Computed values

Formula & System & Method & Remark & Result \\
\hline
α-cristobalite SiO₂(101) with a single-silanol density of 4.9 nm⁻² & band of the Si-O stretch of OH bonded to Si (mixed with the motion of the slab's own bonds; the higher in wavenumber of 2 such; one mode per cell) at the reacting site after the step O-SiH2I* + H2O → O-SiH2(OH)* + HI (earlier: SiH2I2 binds at O-H and loses I as HI), cell area 1.6 nm² & r2SCAN+rVV10 & not checked against measurements; the product may have lower forms & infrared intensity (per cell, field normal to the surface) 110 km/mol \\
Si(100)-(2×1), with one H on each dimer atom & band of the bend of SiH bonded to three Si (16 modes per cell), 1.2 nm² cell & DFT-PBEsol & not checked against measurements; rough, from few k-points & infrared intensity (per cell, summed over both in-plane directions) 4700 km/mol \\
(0001) surface of β-Si₃N₄ bearing 6.0 NH₂ and 6.0 NH per square nanometer & band of the Si-N stretch of NH2 bonded to Si (mixed with the bend of NH bonded to two Si; motion of the slab's own bonds; one mode per cell) at the reacting site after the step N-H* + SiMe2(NMe2)2 → N-SiMe2(NMe2)* + HNMe2, cell area 1.5 nm² & rev-vdW-DF2 & not checked against measurements; the product may have lower forms & infrared intensity (per cell, field normal to the surface) 18 km/mol \\